Computed values

bare Ir(111) slab, surface Ir atom (bonded to 9 Ir, and to Sn of the adsorbate; 0.1 Å above the adsorbate-free surface's top heavy atom) beside reacted Sn(NMe2)4 (split into C6H18N3Sn (on Ir) and C2H6N (on Ir)), adsorbate coverage of 0.98 per nm² | r2SCAN on r2SCAN+rVV10 geometries (remark: other products may be lower) | Bader charge on Ir in the ground state -0.28 e | final-state partial charge on Ir from Bader analysis, including the charge of the core hole -0.42 e